Simulation summary

When Ag2Al2Te3S (space group C2, No. 5) is calculated with Boltzmann equation in r²SCAN, the off-diagonal share of κ_lat at 300 K with the r2SCAN meta-GGA is 7.07 %, the anisotropy factor κ_lat(max)/κ_lat(min) at T = 300 K from the BTE with the r2SCAN meta-GGA is 1.32, the r2SCAN BTE phonon thermal conductivity κ_ph in the direction of poorest heat conduction at 300 K is 0.94 W/m-K, the mode-averaged phonon linewidth normalized by frequency at 300 K with the r2SCAN meta-GGA is 3.2 % and the average κ_L at 300 K (BTE, r2SCAN) is 1.12 W/m-K. When Ba2SrTeO6 (space group R-3) is calculated with Boltzmann equation in r²SCAN, the off-diagonal share of κ_lat at 300 K with the r2SCAN meta-GGA is 34.45 %, the anisotropy factor κ_lat(max)/κ_lat(min) at T = 300 K from the BTE with the r2SCAN meta-GGA is 1.04, the r2SCAN BTE phonon thermal conductivity κ_ph in the direction of poorest heat conduction at 300 K is 0.86 W/m-K, the mode-averaged phonon linewidth normalized by frequency at 300 K with the r2SCAN meta-GGA is 7.1 % and the average κ_L at 300 K (BTE, r2SCAN) is 0.87 W/m-K. We ran Boltzmann equation in r²SCAN on Sr3CaO4 (space group Cmmm, No. 65) and found that its off-diagonal share of κ_lat at 300 K with the r2SCAN meta-GGA is 4.52 %, its anisotropy factor κ_lat(max)/κ_lat(min) at T = 300 K from the BTE with the r2SCAN meta-GGA is 1.17, its r2SCAN BTE phonon thermal conductivity κ_ph in the direction of poorest heat conduction at 300 K is 6.28 W/m-K, its mode-averaged phonon linewidth normalized by frequency at 300 K with the r2SCAN meta-GGA is 3.1 % and its average κ_L at 300 K (BTE, r2SCAN) is 6.91 W/m-K.